Within SCAN+rVV10, SnCaSe$_{2}$ (P4/mmm) is found to have a V/N of 26 A^3/atom.
Ag$_{2}$Mn (P4/nmm) (on the lattice of TiAg2) was studied in GGA-PBEsol, where its mean NN distance equals 2.778 Å and its mean bond length between the Mn site and its 12 nearest neighbours equals 2.781 Å.
PdFrH$_{2}$ (Cmcm) was studied in HSE, where its calculated E$_{g}$ equals 0.0 eV.
Within r²SCAN, LiAgZnBr4 (I-4) is found to have an electron band mass of 0.35 m₀.